r2SCAN+rVV10 run on La5YP6 in C2/m, #12 finished: plasma frequency = 0.43 eV, RMS Fermi velocity = 2.94 ×10⁵ m/s, product of electrical resistivity ρ and carrier mean free path λ = 853 ×10⁻¹⁶ Ω m², lowest free-carrier plasma energy = 0.43 eV, largest principal value of ωp = 0.44 eV, ρλ along the most favorable axis = 839 ×10⁻¹⁶ Ω m²
r²SCAN run on TaBe in Cmcm, #63 finished: plasma frequency = 5.26 eV, RMS Fermi velocity = 4.75 ×10⁵ m/s, product of electrical resistivity ρ and carrier mean free path λ = 8.93 ×10⁻¹⁶ Ω m², lowest free-carrier plasma energy = 4.67 eV, largest principal value of ωp = 6.18 eV, ρλ along the most favorable axis = 6.28 ×10⁻¹⁶ Ω m²
r²SCAN run on Cr2AlB2 in P4/mbm, #127 finished: plasma frequency = 3.43 eV, RMS Fermi velocity = 3.13 ×10⁵ m/s, product of electrical resistivity ρ and carrier mean free path λ = 13.8 ×10⁻¹⁶ Ω m², lowest free-carrier plasma energy = 2.09 eV, largest principal value of ωp = 5.16 eV, ρλ along the most favorable axis = 6.46 ×10⁻¹⁶ Ω m²
r2SCAN+rVV10 run on La2SnTe5 in Pbam finished: plasma frequency = 1.76 eV, RMS Fermi velocity = 3.21 ×10⁵ m/s, product of electrical resistivity ρ and carrier mean free path λ = 59.2 ×10⁻¹⁶ Ω m², lowest free-carrier plasma energy = 0.84 eV, largest principal value of ωp = 2.36 eV, ρλ along the most favorable axis = 32.3 ×10⁻¹⁶ Ω m²
r²SCAN run on CaLa2Ir9 in R-3m, #166 finished: plasma frequency = 3.16 eV, RMS Fermi velocity = 3.14 ×10⁵ m/s, product of electrical resistivity ρ and carrier mean free path λ = 16.4 ×10⁻¹⁶ Ω m², lowest free-carrier plasma energy = 2.96 eV, largest principal value of ωp = 3.25 eV, ρλ along the most favorable axis = 15.6 ×10⁻¹⁶ Ω m²
r²SCAN run on MgTi2MnIr2Ga2 in P-4m2, #115 finished: plasma frequency = 0.41 eV, RMS Fermi velocity = 1.18 ×10⁵ m/s, product of electrical resistivity ρ and carrier mean free path λ = 380 ×10⁻¹⁶ Ω m², lowest free-carrier plasma energy = 0.21 eV, largest principal value of ωp = 0.48 eV, ρλ along the most favorable axis = 287 ×10⁻¹⁶ Ω m²
r²SCAN run on Sr2AuAl6Si4 in R-3m, #166 finished: plasma frequency = 2.35 eV, RMS Fermi velocity = 6.13 ×10⁵ m/s, product of electrical resistivity ρ and carrier mean free path λ = 57.3 ×10⁻¹⁶ Ω m², lowest free-carrier plasma energy = 1.68 eV, largest principal value of ωp = 2.63 eV, ρλ along the most favorable axis = 46.7 ×10⁻¹⁶ Ω m²
r²SCAN run on Y6Rh5Cu in Cmmm, #65 finished: plasma frequency = 4.14 eV, RMS Fermi velocity = 5.00 ×10⁵ m/s, product of electrical resistivity ρ and carrier mean free path λ = 15.7 ×10⁻¹⁶ Ω m², lowest free-carrier plasma energy = 3.85 eV, largest principal value of ωp = 4.39 eV, ρλ along the most favorable axis = 14.4 ×10⁻¹⁶ Ω m²
r2SCAN+rVV10 run on Cu2HgSnTe2Se2 in Fmm2 finished: plasma frequency = 0.66 eV, RMS Fermi velocity = 3.31 ×10⁵ m/s, product of electrical resistivity ρ and carrier mean free path λ = 430 ×10⁻¹⁶ Ω m², lowest free-carrier plasma energy = 0.59 eV, largest principal value of ωp = 0.74 eV, ρλ along the most favorable axis = 318 ×10⁻¹⁶ Ω m²
r²SCAN run on LaNiN in P42/mmc, #131 finished: plasma frequency = 1.80 eV, RMS Fermi velocity = 2.59 ×10⁵ m/s, product of electrical resistivity ρ and carrier mean free path λ = 44.0 ×10⁻¹⁶ Ω m², lowest free-carrier plasma energy = 1.67 eV, largest principal value of ωp = 2.05 eV, ρλ along the most favorable axis = 37.9 ×10⁻¹⁶ Ω m²
r²SCAN run on Fe2Rh3Si in Cmmm, #65 finished: plasma frequency = 4.22 eV, RMS Fermi velocity = 4.34 ×10⁵ m/s, product of electrical resistivity ρ and carrier mean free path λ = 14.9 ×10⁻¹⁶ Ω m², lowest free-carrier plasma energy = 3.53 eV, largest principal value of ωp = 4.88 eV, ρλ along the most favorable axis = 11.5 ×10⁻¹⁶ Ω m²
r²SCAN run on ZrPdP in Pnma, #62 finished: plasma frequency = 2.58 eV, RMS Fermi velocity = 3.03 ×10⁵ m/s, product of electrical resistivity ρ and carrier mean free path λ = 23.5 ×10⁻¹⁶ Ω m², lowest free-carrier plasma energy = 2.22 eV, largest principal value of ωp = 2.86 eV, ρλ along the most favorable axis = 18.6 ×10⁻¹⁶ Ω m²
r²SCAN run on CaIrGaAl in Cmc21 finished: plasma frequency = 4.68 eV, RMS Fermi velocity = 6.04 ×10⁵ m/s, product of electrical resistivity ρ and carrier mean free path λ = 14.5 ×10⁻¹⁶ Ω m², lowest free-carrier plasma energy = 2.46 eV, largest principal value of ωp = 5.57 eV, ρλ along the most favorable axis = 10.9 ×10⁻¹⁶ Ω m²
r²SCAN run on FeSi3 in P21/m, #11 finished: plasma frequency = 1.60 eV, RMS Fermi velocity = 3.25 ×10⁵ m/s, product of electrical resistivity ρ and carrier mean free path λ = 67.7 ×10⁻¹⁶ Ω m², lowest free-carrier plasma energy = 1.05 eV, largest principal value of ωp = 2.15 eV, ρλ along the most favorable axis = 40.6 ×10⁻¹⁶ Ω m²
r²SCAN run on La2Si3 in P-1, #2 finished: plasma frequency = 1.84 eV, RMS Fermi velocity = 2.64 ×10⁵ m/s, product of electrical resistivity ρ and carrier mean free path λ = 41.2 ×10⁻¹⁶ Ω m², lowest free-carrier plasma energy = 1.52 eV, largest principal value of ωp = 2.09 eV, ρλ along the most favorable axis = 32.7 ×10⁻¹⁶ Ω m²
r²SCAN run on Zr13S24 in P-1, #2 finished: plasma frequency = 1.30 eV, RMS Fermi velocity = 2.08 ×10⁵ m/s, product of electrical resistivity ρ and carrier mean free path λ = 65.3 ×10⁻¹⁶ Ω m², lowest free-carrier plasma energy = 0.58 eV, largest principal value of ωp = 1.58 eV, ρλ along the most favorable axis = 44.7 ×10⁻¹⁶ Ω m²